DFT results

r2SCAN predicts that a (0001) slab of Mo8Sc3N16 [R-3m, No. 166] has a WF of 7.16 eV.
r2SCAN predicts that a (10-14) slab of Sc2AsS [R-3m, No. 166] has a WF of 3.25 eV.